DFT results

At the ωB97M-V/SMD//B3LYP-D4 with no outer waters level, the [Ru(C<sub>6</sub>H<sub>4</sub>O<sub>2</sub>)(H<sub>2</sub>O)<sub>4</sub>] species in an aqueous medium (octahedral, singlet, ligand bound by 2 phenolic O; ligand, in any protonation state: catecholate) shows a Wiberg bond order from Ru to the ligand's phenolic O of 0.42, a lowest Wiberg bond order from Ru to water of 0.23 and a highest Wiberg bond order from Ru to water of 0.28.